Simulation summary

Calculations on interstitial Na in Ba2Ru7O18 [P-1] with r²SCAN yield a change in cell volume induced by one extra sodium atom of 13.4 Å³ and a difference in total cell magnetic moment (with minus without one interstitial Na atom) of 0.32 Bohr magnetons. Calculations on interstitial Na in inverse spinel MgGa2O4 [Imma] with r²SCAN yield a change in cell volume induced by one extra sodium atom of 20.5 Å³ and a difference in total cell magnetic moment (with minus without one interstitial Na atom) of 0.00 Bohr magnetons. Calculations on interstitial Na in La$_{18}$Ni$_{12}$O$_{41}$ [Cm] with r2SCAN+U yield a change in cell volume induced by one extra sodium atom of 16.9 Å³ and a difference in total cell magnetic moment (with minus without one interstitial Na atom) of 0.00 Bohr magnetons.